NaCl-type ThN
functional: r2SCAN, from the Fermi surface
⟨ħω_p⟩: 6.70 eV